Calculated properties

At the rev-vdW-DF2 level, Al(CH3)3 adsorbed on the Ru(0001) surface precovered with 5.9 × 10^14 Cl atoms/cm² (simulation cell of 1.02 nm² in the surface plane) (remark: this method missed its lab check on clean surfaces) shows an adsorption energy (negative if bound) of -1.22 eV.

At the ωB97M-V//r2SCAN+rVV10 level, SiH3(NMe2) adsorbed on β-Si3N4(10-10) with 4.5 NH2 and 4.5 NH per nm² (0.76 intact molecules per nm²) (remark: not checked against measurements) shows an adsorption energy (negative if bound) of -0.59 eV.

According to r2SCAN+rVV10//rev-vdW-DF2, Sc(acac)3 adsorbed on Al/Sc-terminated Al3Sc(111) precovered with 4.9 CH3 per nm² (2.03 nm² cell, acac: acetylacetonate) (remark: the same calculation in rev-vdW-DF2 missed its lab check on clean surfaces) has an adsorption energy (negative if bound) of -1.62 eV.

According to rev-vdW-DF2, Si3H8 on CoSi(100), Co/Si-terminated, precovered with EtCp at 1.9 nm⁻² (simulation cell of 1.56 nm² in the surface plane) (remark: this method missed its lab check on clean surfaces; it may split as it lands) has an adsorption energy (negative if bound) of -2.90 eV.

According to rev-vdW-DF2, N2(ads) on CO-precovered Rh(111) with a CO areal density of 9.9 × 10^14 cm⁻² (simulation cell of 1.01 nm² in the surface plane) (remark: this method missed its lab check on clean surfaces) has an adsorption energy (negative if bound) of -0.40 eV and a change in adsorption energy from the clean surface (positive if weaker) of 0.24 eV.

According to RPBE-D3//r2SCAN+rVV10, SiMe4 adsorbed on Si(100)-(2×1), with one NH2 and one H on each dimer, and every NH2 on the same side of the row (0.85 intact molecules per nm²) (remark: not checked against measurements) has an adsorption energy (negative if bound) of -0.40 eV.

At the r2SCAN+rVV10//rev-vdW-DF2 level, SiH3CH3 adsorbed on the silicon-terminated (112) face of tetragonal WSi2 already covered with 8.0 chlorine atoms per square nanometer (simulation cell of 1.24 nm² in the surface plane) (remark: the same calculation in rev-vdW-DF2 missed its lab check on clean surfaces; the surface itself rearranges; the layer rearranges into a lower form than its reference; may include a further rebuilding of the surface) shows an adsorption energy (negative if bound) of -0.27 eV and a change in adsorption energy from the clean surface (positive if weaker) of 0.05 eV.

At the r2SCAN+rVV10//rev-vdW-DF2 level, atomic Cl adsorbed on Si-terminated NbSi2(10-12) precovered with 3.9 SiCl per nm² (1.53 nm² cell) (remark: the same calculation in rev-vdW-DF2 missed its lab check on clean surfaces) shows an adsorption energy (negative if bound) of -3.43 eV and a change in adsorption energy from the clean surface (positive if weaker) of 0.38 eV.

According to optB88-vdW//rev-vdW-DF2, HCN adsorbate on Al/Cu-terminated θ-phase CuAl2(101) (remark: the same calculation in rev-vdW-DF2 missed its lab check) has an adsorption energy (negative if bound) of -1.51 eV and a formation energy (against CH4(g), NH3(g) and H2(g)) of 1.59 eV.

At the r2SCAN+rVV10//rev-vdW-DF2 level, Mo((CH3)3CN)2(N(CH3)2)2 adsorbed on Mo(321) precovered with 3.0 N(CH3)2 per nm² (simulation cell of 1.67 nm² in the surface plane) (remark: the same calculation in rev-vdW-DF2 missed its lab check on clean surfaces; the program warned about an electronic state; an adsorbed state may be short-lived) shows an adsorption energy (negative if bound) of -0.71 eV.

At the r2SCAN+rVV10//rev-vdW-DF2 level, AlH3(N(CH3)3) on Al/Ni-terminated NiAl(110) with 2.1 PF3 nm⁻² preadsorbed (simulation cell of 0.94 nm² in the surface plane) (remark: the same calculation in rev-vdW-DF2 missed its lab check on clean surfaces) shows an adsorption energy (negative if bound) of -2.49 eV and a change in adsorption energy from the clean surface (positive if weaker) of -0.15 eV.

According to rev-vdW-DF2, SiH3CH3 adsorbed on the Si-terminated CoSi2(111) surface pre-covered by 9.9 Cl nm⁻² (simulation cell of 1.12 nm² in the surface plane) (remark: this method missed its lab check on clean surfaces; the surface itself rearranges; the layer has a lower arrangement that the search missed; may include a further rebuilding of the surface) has an adsorption energy (negative if bound) of -0.23 eV and a change in adsorption energy from the clean surface (positive if weaker) of 0.05 eV.

At the ωB97M-V//r2SCAN+rVV10 level, AlMe2(OiPr) adsorbed on hydroxylated wurtzite ZnO(0001), with 5.6 bridging OH per nm² (0.92 intact molecules per nm²) (remark: not checked against measurements; the slab has an unscreened polarization field; counts from the monomer, though the vapour can be largely dimers; a bond of the surface opens) shows an adsorption energy (negative if bound) of -3.01 eV.

According to r2SCAN+rVV10, MgCp2 adsorbed on amorphous HfO2 with 6.7 F per nm² (0.84 intact molecules per nm²) (remark: not checked against measurements; partly dissociated, with a bond stretched by over 18%; one small patch, and a learned potential made the glass; the surface is metastable, as it has a lower form; a bond of the surface opens) has an adsorption energy (negative if bound) of -1.48 eV.

According to r2SCAN+rVV10//rev-vdW-DF2, Ni(Me-amd)2 adsorbed on Ni/Si-terminated NiSi(111) precovered with 5.2 Cl per nm² (1.54 nm² cell, Me-amd: N,N'-dimethylacetamidinate) (remark: the same calculation in rev-vdW-DF2 missed its lab check on clean surfaces; the layer rearranges into a higher form than its reference, and a lower one may exist; the search may have missed a lower arrangement of the layer) has an adsorption energy (negative if bound) of -4.27 eV and a change in adsorption energy from the clean surface (positive if weaker) of 1.07 eV.

At the RPBE-D3//r2SCAN+rVV10 level, SiMe4 adsorbed on bare bixbyite Y2O3(111) (0.52 intact molecules per nm²) (remark: not checked against measurements) shows an adsorption energy (negative if bound) of -0.76 eV.

According to HSE06-D3//r2SCAN+rVV10, Ta(NtBu)(NEt2)3 adsorbed on Si0.5Ge0.5(100)-(2×1), with one Cl on each dimer atom (0.41 intact molecules per nm²) (remark: not checked against measurements; the gap nearly closes, so it's sensitive to the cell and method; one random arrangement of the alloy) has an adsorption energy (negative if bound) of -0.79 eV.

At the r2SCAN+rVV10//rev-vdW-DF2 level, cyclo[CH2CH2CH2CH2CH2CH2CHCH] on the Al/Cu-terminated η2-CuAl(001) surface (b < c < a setting) (remark: the same calculation in rev-vdW-DF2 missed its lab check) shows an adsorption energy (negative if bound) of -1.35 eV and a formation energy (against CH4(g) and H2(g)) of 6.38 eV.

According to r2SCAN+rVV10, aniline adsorbed on GaAs(100)-(2×2), ending in As-S pairs (0.78 intact molecules per nm²) (remark: not checked against measurements) has an adsorption energy (negative if bound) of -0.67 eV.

At the rev-vdW-DF2//r2SCAN+rVV10 level, Ru(EtCp)2 adsorbed on bare Ge(100), with buckled dimers (p(2×2)) (0.78 intact molecules per nm²) (remark: the same calculation in r2SCAN+rVV10 missed its lab check; partly dissociated, with a bond stretched by over 18%) shows an adsorption energy (negative if bound) of -1.27 eV.

At the r2SCAN+rVV10 level, HNMe2 adsorbed on AlN(0001), with three F for every four top Al atoms (coverage 1.00 per nm², intact) (remark: not checked against measurements; the slab has an unscreened polarization field; a bond of the surface opens) shows an adsorption energy (negative if bound) of -2.65 eV.

According to RPBE-D3//r2SCAN+rVV10, OH on a fluorinated monoclinic ZrO2(001) slab with 7.5 F in bridging sites per nm² (0.93 intact molecules per nm²) (remark: not checked against measurements) has an adsorption energy (negative if bound) of -1.08 eV.

According to rev-vdW-DF2//r2SCAN+rVV10, WCl5 adsorbed on fluorinated rutile TiO2(110) with 5.2 terminal and 5.2 bridging F per nm² (0.87 intact molecules per nm²) (remark: not checked against measurements; a self-trapped state could be lower; the gap nearly closes, so it's sensitive to the cell and method; depends on the slab's thickness; the surface is metastable, as it has a lower form) has an adsorption energy (negative if bound) of -1.28 eV.

According to r2SCAN+rVV10//rev-vdW-DF2, adsorbed SiH2Cl2 on the silicon-terminated (110) surface of Mo3Si already bearing 3.7 PF3 per square nanometer (simulation cell of 1.35 nm² in the surface plane) (remark: the same calculation in rev-vdW-DF2 missed its lab check on clean surfaces; the layer rearranges into a higher form than its reference, and a lower one may exist; an adsorbed state may be short-lived) has an adsorption energy (negative if bound) of -0.89 eV and a change in adsorption energy from the clean surface (positive if weaker) of 0.78 eV.